First-principles data

## a bilayer of GaSe-type Ga2SSe (S-Ga-Ga-Se from the bottom) on HfS2 midway between AbC AccA and AbC BaaB stacking, sites lettered from the bottom, anions in capitals, strained to a common lattice
r2SCAN+rVV10 results
remark: not checked against measurements
energy relative to AbC AccA stacking: 17.75 meV per unit cell
interlayer separation measured between the facing planes of atoms: 3.231 Å
electrostatic potential difference (vacuum above minus vacuum below): 230.9 mV

## bilayer of GaSe-type GaInS2 (S-Ga-In-S from the bottom) on SnSe2 midway between AbC AccA and AbC BaaB stacking, site order bottom to top, uppercase = anion, coherently strained layers
r2SCAN+rVV10 results
remark: not checked against measurements
energy relative to AbC AccA stacking: 15.55 meV per unit cell
interlayer separation measured between the facing planes of atoms: 3.289 Å
electrostatic potential difference (vacuum above minus vacuum below): -327.2 mV

## an antiparallel bilayer of GaSe-type AlSe on PtSe2 in AbC CbbC stacking, sites lettered from the bottom, anions in capitals, strained to a common lattice
HSE06-D3(BJ) on r2SCAN+rVV10 geometries results
remark: not checked against measurements; sensitive to the layer spacing, which this method didn't relax
energy relative to AbC AccA stacking: 131.53 meV per unit cell

## a bilayer of GaSe-type GaInS2 (S-In-Ga-S from the bottom) on PtSe2 in AbC BaaB stacking, sites lettered from the bottom, anions in capitals, strained to a common lattice
DFT (LDA) results
remark: not checked against measurements
energy relative to AbC AccA stacking: 1.92 meV per unit cell
interlayer separation measured between the facing planes of atoms: 2.824 Å
electrostatic potential difference (vacuum above minus vacuum below): 358.9 mV
interlayer shear mode of rigid layers: 16.7 cm^-1
rigid-layer LBM frequency: 28.6 cm^-1